Simulation summary

Within r²SCAN, a Zn atom (bonded to 4 O; 2.57 Å from the defect) at an O vacancy holding one H (charge +1; as H on metal; the missing O was bonded to 2 Ga and 2 Zn; nearest metals Zn at 1.7 Å, Ga at 1.7 Å, Ga at 2.3 Å, Zn at 2.6 Å and Zn at 3.6 Å) in glassy InGaZnO4 (remark: not checked against measurements; a learned potential made the glass; without the cell's charged background, about 0.2 eV higher per unit of positive charge; with the core hole its sign may differ) is found to have an initial-state Zn 1s binding-energy shift (relative to its element's mean in the defect-free film) of 0.06 eV and an initial-state Zn 1s binding-energy shift (relative to the same atom without the defect) of -0.07 eV.
Within r²SCAN+rVV10, the reaction O-Zr(C5H5)(NMe2)2* + H → O-Zr(C5H5)(NMe2)* + HNMe2 (ligand's removal by a hydrogen atom; following O-H* + ZrCp(NMe2)3 → O-Zr(C5H5)(NMe2)2* + HNMe2; the grafted Zr is bonded to one O of the surface) on α-cristobalite SiO2(101) with 4.9 single Si-OH groups per nm² (1.63 nm² cell) (remark: not checked against measurements; the surface has already gained unpaired spins) is found to have an activation barrier (from the adsorbed state) of 0.15 eV.